Calculated properties

monoclinic CsV4S8 in #5 | r²SCAN | energy above hull 0.0 meV/atom | cohesive energy 4.50 eV/atom | density 2.93 g/cm³
monoclinic Ba4RhCl3 in #13 | r2SCAN+rVV10 | energy above hull 41 meV/atom | cohesive energy 4.08 eV/atom | density 4.65 g/cm³
tetragonal TiWMn2 in #123 | r²SCAN | energy above hull 44 meV/atom
Ca2InN2 in C2/m | r²SCAN | energy above hull 111 meV/atom | cohesive energy 3.91 eV/atom | states at Fermi level 0.06 per eV per atom | unenhanced Sommerfeld coefficient 0.75 mJ/(mol K²) | density 4.25 g/cm³